DFT results

- amorphous Si₃N₄ with surface densities of 4.3 NH₂ and 4.3 NH per nm², tris(acetylacetonato)ruthenium adsorbed, in-plane cell area 2.33 nm²: transition-state theory on optB88-vdW//r2SCAN+rVV10 (remark: not checked against measurements; one patch of a glass that a learned potential made; the slab has a lower form) activation energy for molecular desorption from the Arrhenius equation at 250 °C 1.25 eV, decadic logarithm of the molecular desorption rate constant in s⁻¹ at 150 °C 5.4, decadic logarithm of the molecular desorption rate constant in s⁻¹ at 250 °C 8.3, decadic logarithm of the molecular desorption rate constant in s⁻¹ at 350 °C 10.2, decadic logarithm of the molecular desorption rate constant in s⁻¹ at 450 °C 11.6
- Σ9 (114)[1-10] symmetric tilt grain boundary in bcc Ta: r²SCAN (remark: may depend on the cell's size) largest interstitial void radius, measured to the nearest nucleus 2.11 Å
- a-InGaZnO₄ (cooling rate 270 K/ps), O atom (bonded to 2 In and 2 Zn at 1.93 to 2.22 Å), defect-free, melt-quenched sample 4: HSE06 on r2SCAN geometries (remark: such values missed their lab check; a learned potential made the glass) nuclear quadrupole coupling constant C_Q of ¹⁷O 2.17 MHz
- reaction Cu(acac)2* → Cu(CH3C(O)CHC(CH2)O)(acac)* + H* on Al-terminated θ-CuAl2(001) precovered with 5.5 CH3 per nm², 1.83 nm² cell, acac: acetylacetonate: RPBE//rev-vdW-DF2 (remark: a bond is so stretched that an adsorbate may be little more than its pieces; the layer rearranges into a higher form than its reference, and a lower one may exist; the surface itself rearranges; the reactant is unbound in this method, so this means little) activation energy from the adsorbed reactant 1.12 eV